- YF3 in P63/mmc, on the lattice of PuF3: GGA-PBEsol calculated band gap Eg 6.97 eV
- PbPd2Sc2 in P4/mbm, No. 127, +3% biaxial strain in the (110) plane: r²SCAN calculated band gap Eg 0.00 eV
- AgBCdHgSe4 in I-4, No. 82: HSE calculated band gap Eg 0.97 eV
- InMn2Pd4Sn in R-3m, No. 166, spins alternating (10-10) planes: r²SCAN calculated band gap Eg 0.00 eV
- Ni2Cu in P-3m1, -1.5% biaxial strain in the (0001) plane: LDA (VWN) calculated band gap Eg 0.00 eV
- PdSeTa2Te5 in Cm, No. 8: r²SCAN calculated band gap Eg 0.00 eV
- CoGeMn2 in F-43m, No. 216, at 4 GPa: HSE calculated band gap Eg 0.00 eV
- NaAg2AlCl6 in R3, +2.4% biaxial strain in the (10-10) plane: TASK calculated band gap Eg 4.62 eV
- C14H14N4O6 in P-1, No. 2, at 1.5 GPa: r²SCAN+rVV10 calculated band gap Eg 2.20 eV
- ordered Ti2Mo0.5W0.5SeTe5 in Cm, No. 8: HSE calculated band gap Eg 0.00 eV
- Cl8Hg2K2Pd in C2/m, No. 12: r²SCANh calculated band gap Eg 2.96 eV
- C2N4Si in Pn-3m, No. 224: GW (G₀W₀@HSE06) (remark: doubtful: the step to a band edge, which was taken from another method's bands, may not hold here) calculated band gap Eg 6.71 eV
- CrPt2Sn in Fm-3m, No. 225: PBEsol+DMFT (remark: not the ground state) calculated band gap Eg 0.00 eV
- MnFeCo3Ni3 in Cccm, +1% biaxial strain in the (001) plane: HSE calculated band gap Eg 0.00 eV
- AsBOV in P4/nmm, No. 129: TM calculated band gap Eg 0.00 eV
- PbCd4Te5 in R3m: r²SCAN calculated band gap Eg 1.28 eV